Simulation summary

We ran DFT (r2SCAN) on V6Cr3Mn [P21/m] and found that its Fermi-level density of states is 0.74 per eV per atom.
We ran DFT (r2SCAN) on LiRa2IO6 [Fm-3m, #225] and found that its mean Li Bader volume is 3.7 Å^3, its mean Ra Bader volume is 25.0 Å^3, its mean I Bader volume is 8.3 Å^3 and its mean O Bader volume is 14.2 Å^3.
We ran DFT (r2SCAN) on Tb4Mg3Co2 [P2/m, #10] and found that its average partial charge on terbium by Bader partitioning is 0.97 e, its average partial charge on magnesium by Bader partitioning is 0.00 e and its average partial charge on cobalt by Bader partitioning is -1.95 e.
We ran DFT (r2SCAN) on Sn-119 Mossbauer data on Ba2MgSn6 [P-3m1, #164] and found that its Sn isomer shift δ (vs. CaSnO3 or SnO2) is 2.35 mm/s, its QS(Sn) is 1.10 mm/s, its electric field gradient (EFG) Vzz at tin nuclei is -11.6 ×10²¹ V/m² and its EFG asymmetry parameter η at the Sn site is 0.96.
When La2Al4O9 [Pbam, #55] is calculated with DFT (r2SCAN), the electric field gradient (EFG) Vzz at lanthanum nuclei is -35.5 ×10²¹ V/m², the EFG asymmetry parameter η at the La site is 0.13, the La quadrupolar coupling constant CQ (absolute value) is 177 MHz and the highest zero-field quadrupole resonance frequency of the La nuclei is 37.8 MHz.
When inverse Heusler Fe2NiAl is calculated with DFT (r2SCAN), the position of the reflectivity dip is 520 nm and the dip reflectance is 49 %.
We ran DFT (r2SCAN) on Sc3Au4Zn2Ga2 [P-3m1, #164] and found that its n(Ga 4s) per atom summed over filled states is 1.3, its EF-referenced center of mass of the occupied Ga 4s partial DOS is -7.00 eV, its n(Ga 4p) per atom summed over filled states is 2.8 and its EF-referenced center of mass of the occupied Ga 4p partial DOS is -3.15 eV.
When MnFe3 [P-6m2, #187] is calculated with DFT (r2SCAN), the lightness in the CIE L*a*b* color space is 79, the CIELAB a* is 0.00, the b* value is 0.00 and the chroma in the CIE L*a*b* colour space is 0.00.